ωB97X-D3(BJ) predicts that the transition structure for the gas-phase conversion of MoO₂Br₂ and Si(OCH₃)(OSiH₃)₃ into MoO₂(CH₃O)Br and SiBr(OSiH₃)₃ (singlet path; second reactant: a molecular model of a methoxy group; surface modeled: silica) has an imaginary frequency magnitude of 49 1/cm and a Hirshfeld charge of the first reactant fragment of 0.09 e. a collision-limit estimate on ωB97M(2)//PBE0-D3(BJ) with Lindemann falloff gives the gas-phase reaction Hdmpd → CH3C(CH3)CHCCH2 + CH3 (Hdmpd: 2,4-dimethyl-1,3-pentadiene, dmpd: 2,4-dimethylpentadienyl) (remark: not checked against measurements) a log10 of the upper limit to the rate constant in s⁻¹ at 300 °C in 100 Pa of N₂ of -14.6. r²SCAN+rVV10 predicts that cyclohexene adsorbed on hydroxylated α-Al2O3(0001), with 15.3 bridging OH per nm² (adsorbed without dissociation, 0.73/nm²) has a substrate deformation energy E_def,sub of 0.04 eV, an E(adsorbate in adsorbed geometry) − E(relaxed free adsorbate) of 0.01 eV, an adsorbate-surface interaction energy relative to the deformed fragments of -0.63 eV and a nonlocal vdW term of the adsorption energy of -0.34 eV. DFT-PBEsol predicts that Ru (ruthenium) (P6₃/mmc) has a cohesion energy of 7.77 eV atom⁻¹. In the lab, Ru (hcp, P63/mmc) shows a cohesive energy of 6.615 eV per atom (0 K). DD-PBE0 gives a single Cl-for-O substitution in a low-density model of amorphous InGaZnO₄ at 5.24 g/cm³ (in place of an O atom that was bonded to two Zn (1.99, 2.00 Å) and two In (2.05, 2.16 Å)) (remark: a learned potential made the glass; not checked against measurements; one site in one model; the ion has left its site, so it's more like an interstitial near a neutral vacancy; includes a lasting rearrangement of the glass) a transition level ε(-/+) measured down from the CBM of -0.20 eV. CCSD(T)//ωB97X-D3(BJ) predicts that dissociative electron attachment to gas-phase SiF₂Br yielding SiF₂⁻ + Br (remark: not checked against measurements) has a minimum energy thermochemically required for the reaction at 0 K of 1.60 eV. PBE0-D3(BJ)//ωB97X-D3(BJ) gives the ZrF₄⁺ + H₂O + 2e⁻ channel in electron ionization of gas-phase ZrF₄(OH₂) (remark: not checked against measurements) a minimum energy thermochemically required for the reaction at 0 K of 14.29 eV. r²SCAN+rVV10 gives a single Ti adatom on the Pt(111) surface (remark: this method missed its lab check on metal adatoms; the program warned about an electronic state) an atomic adsorption energy with respect to the isolated atom (negative means binding) of -6.652 eV.